DFT results

| crystal | space group | case | method | remark | result |
|---|---|---|---|---|---|
| (11-23) rhombohedral ZnSnSbAs surface | R3m | - | r2SCAN+rVV10 | - | surface formation energy 0.62 J/m2 |
| trigonal ruthenium rhenium oxide RuRe2O6 | P321 | - | DFT (r2SCAN) | - | ΔE_f -1.51 eV atom⁻¹ |
| orthorhombic palladium tin oxide Pd3SnO5 | Cmmm | - | r2SCAN+rVV10 | - | ΔE_f -0.91 eV atom⁻¹ |
| TiGe3N5 | P21/m | - | DFT (r2SCAN) | the magnetic order is undecided | net magnetic moment μ 0.02 μB per atom |
| tetragonal ScSbN | I4/mmm | - | r2SCAN+rVV10 | - | average volume per atom 18.7 Å³ per atom |
| monoclinic yttrium cobalt vanadium nitride Y2CoVN4 | P21/c | - | DFT (r2SCAN) | - | site magnetic moment (max.) 1.90 Bohr magnetons; volume magnetization μ_0M 0.25 T; magnitude of the spin polarisation P at the Fermi energy 73 %; energy by which FM order is favored over the best competing order 15 meV per magnetic atom |
| W7Mo | R-3m | - | DFT (r2SCAN) | - | net magnetic moment μ 0.00 μB per atom |
| monoclinic AgMg2(PO4)2 | P21/c | - | DFT (r2SCAN) | - | bulk elastic modulus 88 GPa |
| BaGa5Si3 | P1 | - | DFT (r2SCAN) | - | average volume per atom 21.5 Å³ per atom |
| orthorhombic calcium lanthanum gallium sulfide Ca2LaGaS5 | Cmc21 | - | DFT (r2SCAN) | - | density 3.66 g/cm3; energy above the lowest-energy combination of other phases 51 meV atom⁻¹; E_coh 4.84 eV atom⁻¹ |
| rhombohedral Al4Si4C7 | R-3m | - | derived from diffusion Monte Carlo on cohesion (with LDA's fixed nodes) and from the RPA on formation and cohesion (on r2SCAN's orbitals) | - | RPA underestimation of the cohesive energy 0.38 eV atom⁻¹ |
| rhombohedral BaGe2O4 | R-3 | - | DFT (r2SCAN) | - | average volume per atom 19.1 Å³ per atom |
| tetragonal hafnium manganese hydride HfMn2H2 | I-4 | u: 5.4, double counting: fixed, bands: r2scan, kelvin: 600 | r2SCAN+DMFT at 600 K with U = 5.4 eV and a fixed double counting, paramagnetic | - | DMFT spectral gap in the paramagnetic state 0.0 eV; maximum single-axis long-lived local moment of the paramagnetic phase from DMFT 1.80 Bohr magnetons; largest single-axis instantaneous local moment from dynamical mean-field theory 2.65 Bohr magnetons |
| tetragonal Mn4ZnGa3 intermetallic | P4/mmm | - | DFT (r2SCAN) | - | site magnetic moment (max.) 3.51 Bohr magnetons; volume magnetization μ_0M 0.00 T; magnitude of the spin polarisation P at the Fermi energy 0.00 %; energy by which FM order is favored over the best competing order -41 meV per magnetic atom |
| TbTiVN4 | P-1 | - | r2SCAN+rVV10 | 4f moments left out | net magnetic moment μ 0.00 μB per atom |
| Al2TeO6 | P-31m | - | hybrid DFT (HSE06) | - | ΔE_f -2.13 eV atom⁻¹ |